crystal; case; method; remark; result
titanium-doped 2H-MoSe₂ (P63/mmc) at a doping level of 6.7×10²⁰ atoms/cm³ (4.17% Mo-site substitution); bulk layered crystal, periodic array of neutral dopants, at the undoped r2SCAN+rVV10 lattice; r2SCAN+rVV10; "not checked against measurements; rough, as the carriers share unlike valleys"; "mean normal strain (εxx + εyy + εzz)/3 on freeing the cell -0.017 %; relative change in lattice parameter c on relaxing the cell -0.845 %; relative linear expansion perpendicular to c expected on cell optimization 0.397 %; linear lattice strain per unit dopant concentration -0.25 Å^3; computed strain-induced band-gap shift (dopant lattice strain only) -0.049 eV"
Sr-doped ZnO (P63mc, 1.39% of Zn sites substituted, 5.9×10²⁰ cm⁻³); periodic array of neutral dopants, at the undoped r2SCAN lattice; r2SCAN; not checked against measurements; "mean normal strain (εxx + εyy + εzz)/3 on freeing the cell 0.257 %; relative change in lattice parameter c on relaxing the cell 0.187 %; relative linear expansion perpendicular to c expected on cell optimization 0.291 %; linear lattice strain per unit dopant concentration 4.36 Å^3; computed strain-induced band-gap shift (dopant lattice strain only) -0.010 eV"
AlSb (space group F-43m) doped with 2.7×10²⁰ cm⁻³ O occupying 1.56% of the Sb sublattice; periodic array of neutral dopants, at the undoped r2SCAN+rVV10 lattice, site symmetry 3m; r2SCAN; not checked against measurements; "mean normal strain (εxx + εyy + εzz)/3 on freeing the cell -0.327 %; linear lattice strain per unit dopant concentration -12.22 Å^3; computed strain-induced band-gap shift (dopant lattice strain only) -0.013 eV"